Calculated properties

Within optB88-vdW//rev-vdW-DF2, the reaction Al(C2H5)2(dmap)* → Al(C2H5)2* + dmap* on Al-terminated θ-CuAl2(001) (dmap: 1-dimethylamino-2-propoxide) (remark: this method puts whole depositions too far uphill) is found to have a ΔE<sub>r</sub> (each adsorbed species calculated separately) of 0.37 eV.

a parallel InSe homobilayer undergoing a sliding-induced stacking transition from AbbA BccB to AbbA CaaC (under a vertical pressure of 0.5 GPa, sites lettered from the bottom, anions in capitals) was studied in DFT (LDA) (remark: not checked against measurements), where its line energy of a shear domain wall in the Frenkel-Kontorova model equals 0.784 eV/nm, its E<sub>DW</sub> (tensile wall, FK model) equals 1.313 eV/nm and its tensile domain wall thickness in the FK model equals 4.78 nm.

Within PBEsol ΔSCF on r2SCAN geometries, N on B's site in BN (F-43m) (charge 0, atom: N with 3 B at 1.46 Å, 2.3 Å from the defect) (remark: such values missed their lab check) is found to have a ΔBE(N 1s) vs. defect-free bulk of -2.59 eV.

the reaction Mo(cyclo[CCHCHCHCH])* → Mo* + cyclo[CCHCHCHCH]* on Si-terminated tetragonal MoSi2(112) was studied in harmonic transition-state theory on RPBE//rev-vdW-DF2, where its log10 k<sub>fwd</sub> (s⁻¹) at 200 °C equals -15.6, its log10 k<sub>fwd</sub> (s⁻¹) at 300 °C equals -10.4, its log10 k<sub>fwd</sub> (s⁻¹) at 400 °C equals -6.7 and its log10(k<sub>rev</sub>/s⁻¹) at 300 °C, per site at unit coverages equals 8.2.